Computed values

Q: What does r2SCAN-D4//ωB97X-D3(BJ) give for the product complex of the gas-phase abstraction Rh(MeCp)(chd) + O → Rh(cyclo[CH2CHCHCHCHCH])(MeCp) + OH (triplet; chd: 1,3-cyclohexadiene) (remark: not checked against measurements)?
A: The relative enthalpy at 298 K (vs. separated reactants) is -289.6 kJ/mol.

Q: What does PBE0-D3(BJ)//ωB97X-D3(BJ) give for the encounter complex for gas-phase conversion of HfH2(CH3O)2 and BH3 into HfH3(CH3O) and BH2OCH3 by ligand exchange (total electron spin 0) (remark: not checked against measurements)?
A: The relative enthalpy at 298 K (vs. separated reactants) is -234.8 kJ/mol.

Q: What does PBE0-D3(BJ)//ωB97X-D3(BJ) give for an intermediate of the gas-phase abstraction MoO2Br2 + GeH3 → MoO2Br + GeH3Br (doublet, with both the old and the new bonds, off the path) (remark: not checked against measurements)?
A: The relative enthalpy at 298 K (vs. separated reactants) is -61.7 kJ/mol.

Q: What does PW6B95-D3(BJ)//ωB97X-D3(BJ) give for the reactant complex of the gas-phase oxidative addition Ir(acac)(cod) + N2H4 → Ir(acac)(NH2)2(cod) (singlet; acac: acetylacetonate, cod: 1,5-cyclooctadiene) (remark: not checked against measurements)?
A: The relative enthalpy at 298 K (vs. separated reactants) is -10.7 kJ/mol.

Task: estimate the ωB97M-V//ωB97X-D3(BJ) result for the reactant complex (RC) of the protolysis TiHF3(g) + H2(g) → TiH2F2(g) + HF(g) (total electron spin 0) (remark: not checked against measurements).
Answer: relative enthalpy at 298 K (vs. separated reactants) 1.5 kJ/mol

Q: What does ωB97M-V//ωB97X-D3(BJ) give for the reactant complex of the gas-phase insertion TaH3Cp2 + SiHCl → TaH2(SiH2Cl)Cp2 (total electron spin 0) (remark: not checked against measurements)?
A: The relative enthalpy at 298 K (vs. separated reactants) is -95.0 kJ/mol.

Q: What does ωB97M-V//ωB97X-D3(BJ) give for an intermediate of the gas-phase ligand exchange YCp3 + AlCl3 → YCp2Cl + AlCpCl2 (singlet, with both the reactant and the product bonds) (remark: not checked against measurements)?
A: The relative enthalpy at 298 K (vs. separated reactants) is -126.5 kJ/mol.

Task: estimate the PW6B95-D3(BJ)//ωB97X-D3(BJ) result for the product complex of the gas-phase ligand exchange MoO2(acac)2 + Zn(C2H5)2 → MoO2(C2H5)(acac) + Zn(C2H5)(acac) (singlet; acac: acetylacetonate) (remark: not checked against measurements).
Answer: relative enthalpy at 298 K (vs. separated reactants) -106.0 kJ/mol

Q: What does PW6B95-D3(BJ)//ωB97X-D3(BJ) give for the reactant complex of the gas-phase reaction Mo(N(CH3)2)4 + Si(OH)(NH2)3 → Mo(OSi(NH2)3)(N(CH3)2)3 + HN(CH3)2 (singlet; second reactant: a molecular model of a silanol on nitride; surface modeled: silicon nitride) (remark: not checked against measurements; spin-contaminated)?
A: The relative enthalpy at 298 K (vs. separated reactants) is -30.3 kJ/mol.

Task: estimate the PW6B95-D3(BJ)//ωB97X-D3(BJ) result for an intermediate of the gas-phase silylation Mo(CH2CHCH2)Cp(CO)2 + Si2Cl6 → Mo(SiCl3)Cp(CO)2 + SiCl3CH2CHCH2 (singlet, whose only reacting bonds are the old Mo-C and the new Mo-Si, off the path) (remark: not checked against measurements).
Answer: relative enthalpy at 298 K (vs. separated reactants) 60.5 kJ/mol

Task: estimate the PW6B95-D3(BJ)//ωB97X-D3(BJ) result for the reactant complex of the gas-phase abstraction Pt(CH3)3Cp + Cl → Pt(CH2)(CH3)2Cp + HCl (2S+1 = 2) (remark: not checked against measurements).
Answer: relative enthalpy at 298 K (vs. separated reactants) -110.5 kJ/mol

Task: estimate the PW6B95-D3(BJ)//ωB97X-D3(BJ) result for the reactant complex of the gas-phase abstraction Rh(MeCp)(chd) + Br → Rh(cyclo[CH2CHCHCHCHCH])(MeCp) + HBr (doublet; chd: 1,3-cyclohexadiene) (remark: not checked against measurements).
Answer: relative enthalpy at 298 K (vs. separated reactants) -132.8 kJ/mol

Q: What does ωB97M-V//ωB97X-D3(BJ) give for an intermediate complex in the gas-phase protolytic reaction between SiH2INH2 and NH3 forming SiH2(NH2)2 and HI (multiplicity = 1, with the newly formed Si-N bond, the pre-existing H-N bond and no other reacting bond) (remark: not checked against measurements)?
A: The relative enthalpy at 298 K (vs. separated reactants) is -1.3 kJ/mol.

Q: What does PBE0-D3(BJ)//ωB97X-D3(BJ) give for the reactant complex of the gas-phase reaction MoH2Cp2 + Si(CH3)(OSiH3)3 → MoH2(CH3)Cp + Si(OSiH3)3(cyclo[CHCHCHCHCH]) (singlet; second reactant: a molecular model of a methyl; surface modeled: a low-k organosilicate) (remark: not checked against measurements)?
A: The relative enthalpy at 298 K (vs. separated reactants) is -29.2 kJ/mol.

Q: What does r2SCAN-D4//ωB97X-D3(BJ) give for the reactant complex of the gas-phase abstraction Rh(EtCp)(chd) + F → Rh(cyclo[CH2CHCHCHCHCH])(EtCp) + HF (doublet; chd: 1,3-cyclohexadiene) (remark: not checked against measurements)?
A: The relative enthalpy at 298 K (vs. separated reactants) is -259.8 kJ/mol.

Task: estimate the PW6B95-D3(BJ)//ωB97X-D3(BJ) result for the reactant complex of the gas-phase abstraction Cu(iPr-amd) + O → Cu(CH3CH(CH3)NC(CH3)NC(CH3)CH3) + OH (triplet; iPr-amd: N,N'-diisopropylacetamidinate) (remark: not checked against measurements).
Answer: relative enthalpy at 298 K (vs. separated reactants) -256.8 kJ/mol

Q: What does ωB97M-V//ωB97X-D3(BJ) give for the encounter complex for gas-phase conversion of Ga(CH3)F2 and Al(CH3)3 into Ga(CH3)2F and Al(CH3)2F by ligand exchange (total electron spin 0) (remark: not checked against measurements)?
A: The relative enthalpy at 298 K (vs. separated reactants) is -48.9 kJ/mol.

Q: What does ωB97M-V//ωB97X-D3(BJ) give for the reactant complex of the gas-phase ligand exchange TiH3Br + AlH3 → TiH4 + AlH2Br (singlet) (remark: not checked against measurements)?
A: The relative enthalpy at 298 K (vs. separated reactants) is -177.1 kJ/mol.

Q: What does r2SCAN-D4//ωB97X-D3(BJ) give for the reactant complex of the gas-phase ligand exchange Ti(CH3)2Cp2 + AlCl3 → Ti(CH3)Cp2Cl + Al(CH3)Cl2 (singlet) (remark: not checked against measurements)?
A: The relative enthalpy at 298 K (vs. separated reactants) is -95.5 kJ/mol.

Q: What does r2SCAN-D4//ωB97X-D3(BJ) give for an intermediate in the gas-phase oxidative addition of HBr to Ni(CO)3 to give NiHBr(CO)3 (singlet, with both the reactant and the product bonds) (remark: not checked against measurements)?
A: The relative enthalpy at 298 K (vs. separated reactants) is -22.7 kJ/mol.

Q: What does PBE0-D3(BJ)//ωB97X-D3(BJ) give for the reactant complex of the gas-phase insertion TiI4 + SiHCl → Ti(SiHClI)I3 (singlet) (remark: not checked against measurements)?
A: The relative enthalpy at 298 K (vs. separated reactants) is -89.9 kJ/mol.

Q: What does r2SCAN-D4//ωB97X-D3(BJ) give for the reactant complex of the gas-phase insertion Al(CH3)2Cl + SiHCl → Al(SiHCl2)(CH3)2 (singlet) (remark: not checked against measurements)?
A: The relative enthalpy at 298 K (vs. separated reactants) is -110.9 kJ/mol.

Task: estimate the PBE0-D3(BJ)//ωB97X-D3(BJ) result for the encounter complex for gas-phase conversion of TiHBr3 and AlH3 into TiH2Br2 and AlH2Br by ligand exchange (total electron spin 0) (remark: not checked against measurements).
Answer: relative enthalpy at 298 K (vs. separated reactants) -142.9 kJ/mol

Task: estimate the PBE0-D3(BJ)//ωB97X-D3(BJ) result for the reactant complex of the gas-phase protolysis Ta(CH3O)5 + HCl → Ta(CH3O)4Cl + CH3OH (singlet) (remark: not checked against measurements).
Answer: relative enthalpy at 298 K (vs. separated reactants) -31.5 kJ/mol

Task: estimate the ωB97M-V//ωB97X-D3(BJ) result for the reactant complex of the gas-phase abstraction Rh(EtCp)(CO)2 + CH3 → Rh(cyclo[C(CH2CH2)CHCHCHCH])(CO)2 + CH4 (2S+1 = 2) (remark: not checked against measurements).
Answer: relative enthalpy at 298 K (vs. separated reactants) -3.2 kJ/mol

Q: What does r2SCAN-D4//ωB97X-D3(BJ) give for an intermediate of the gas-phase ligand exchange WBr5 + AlCl3 → WBr4Cl + AlBrCl2 (doublet, with both the old and the new bonds) (remark: not checked against measurements; strong spin-orbit coupling is left out)?
A: The relative enthalpy at 298 K (vs. separated reactants) is -95.6 kJ/mol.

Q: What does ωB97M-V//ωB97X-D3(BJ) give for the reactant complex of the gas-phase protolysis Ti(CH3CH(CH3)O)4 + HI → Ti(CH3CH(CH3)O)3I + CH3CH(CH3)OH (total electron spin 0) (remark: not checked against measurements)?
A: The relative enthalpy at 298 K (vs. separated reactants) is -32.4 kJ/mol.

Task: estimate the ωB97M-V//ωB97X-D3(BJ) result for the pre-reaction complex of the gas-phase oxidative addition Ru(CH2CHCH2)2 + HI → RuH(CH2CHCH2)2I (total electron spin 0) (remark: not checked against measurements).
Answer: relative enthalpy at 298 K (vs. separated reactants) -58.9 kJ/mol

Task: estimate the ωB97M-V//ωB97X-D3(BJ) result for the NiCl2···SiCl2 reactant complex on the gas-phase insertion pathway to Ni(SiCl3)Cl (S = 1) (remark: not checked against measurements).
Answer: relative enthalpy at 298 K (vs. separated reactants) -121.2 kJ/mol

Task: estimate the r2SCAN-D4//ωB97X-D3(BJ) result for the reactant complex of the gas-phase protolysis W((CH3)3CN)2(N(CH3)2)2 + HCOOH → W((CH3)3CN)2(N(CH3)2)(HCOO) + HN(CH3)2 (total electron spin 0) (remark: not checked against measurements).
Answer: relative enthalpy at 298 K (vs. separated reactants) -42.8 kJ/mol

Q: What does PW6B95-D3(BJ)//ωB97X-D3(BJ) give for the product complex of the gas-phase protolysis Rh(EtCp)(chd) + HBr → Rh(chd)Br + EtCpH (singlet; EtCpH: 1-ethylcyclopentadiene, chd: 1,3-cyclohexadiene) (remark: not checked against measurements)?
A: The relative enthalpy at 298 K (vs. separated reactants) is -35.6 kJ/mol.

Q: What does PW6B95-D3(BJ)//ωB97X-D3(BJ) give for the complex of WH3F3 with BH2F formed when WH2F4 and BH3 exchange ligands in the gas phase (total electron spin 0) (remark: not checked against measurements)?
A: The relative enthalpy at 298 K (vs. separated reactants) is -141.2 kJ/mol.